DFT results

Crystal & Theory & Remark & Result \\
\hline
Fm-3m PaN(100) on Pnma Sr3GeO(010) & r²SCAN+rVV10 with HSE06 band edges & this method failed a lab check: a barrier's change between two metals on one substrate & electron barrier height 0.59 eV; hole barrier height 0.06 eV \\
single-layer GaTe supported on Mo(110) & r²SCAN+rVV10 with HSE06 band edges & this method failed a lab check: a barrier's change between two contacts, against spectra & electron barrier height 0.66 eV; hole barrier height 1.463 eV \\
interface between Na and AlGaN2(000-1) & r²SCAN with HSE06 band edges & this method failed its lab check & electron barrier height 3.97 eV; hole barrier height 0.21 eV \\
Cd on ZnSe(001) & r²SCAN with HSE06 band edges & this method failed a lab check: a barrier's change between two contacts on one III–V crystal; this method failed a lab check: a barrier's change between two nitrides or other such compounds on Si or Ge & electron barrier height 1.07 eV; hole barrier height 1.22 eV \\
PdSn on β-Ga2O3(100) & r²SCAN with HSE06 band edges & this method failed its lab check & electron barrier height 0.52 eV; hole barrier height 3.66 eV \\
LaGa2 on InGaAs2(110) & r²SCAN with HSE06 band edges & this method failed its lab check & electron barrier height -0.18 eV; hole barrier height 0.69 eV \\
VH2(110)/Ag2O3(010) contact & r²SCAN+rVV10 with HSE06 band edges & this method failed a lab check: a barrier's change between two metals on one substrate & electron barrier height 0.36 eV; hole barrier height 1.34 eV \\
PtSi on Si(001), with segregated Sb & r²SCAN with HSE06 band edges & this method failed its lab check & electron barrier height 0.62 eV; hole barrier height 0.50 eV \\
PtSn on Ga2AsP(001) & r²SCAN with HSE06 band edges & this method failed its lab check & electron barrier height 1.27 eV; hole barrier height 0.54 eV \\
interface between V5Si3 and InGaP2(110) & r²SCAN with HSE06 band edges & this method failed its lab check & electron barrier height 0.73 eV; hole barrier height 1.00 eV \\
CuAl2(211)/InGaSb2(100) [zincblende (110)] contact & r²SCAN+rVV10 with HSE06 band edges & this method failed a lab check: a barrier's change between two metals on one substrate & electron barrier height -0.04 eV; hole barrier height 0.16 eV \\
InBi on diamond(001) & r²SCAN with HSE06 band edges & this method failed its lab check & electron barrier height 4.34 eV; hole barrier height 0.96 eV \\
CuS2 on InGaP2(001) & r²SCAN with HSE06 band edges & this method failed its lab check & electron barrier height 0.28 eV; hole barrier height 1.45 eV \\
a-Ga0.6Al0.4O1.5 on InP & r²SCAN with hybrid band edges & a learned potential made the glass; this method failed its lab check & E_c(Ga0.6Al0.4O1.5) - E_c(InP) 1.161 eV; E_v(InP) - E_v(Ga0.6Al0.4O1.5) 2.893 eV \\
Fm-3m NbC(100) on P42/mnm MgF2(100) & r²SCAN+rVV10 with HSE06 band edges & this method failed a lab check: a barrier's change between two metals on one substrate & electron barrier height 2.23 eV; hole barrier height 7.41 eV \\
interface between VPt2 and GaN(0001) & r²SCAN with HSE06 band edges & this method failed its lab check & electron barrier height 1.36 eV; hole barrier height 1.79 eV \\